Calculated properties

WC predicts that Ge2As2Te5 (P-3m1) has a computed largest spacing between adjacent energy levels near the Fermi level of 0.255 eV and a computed gap between the highest occupied and lowest unoccupied levels of 0.255 eV.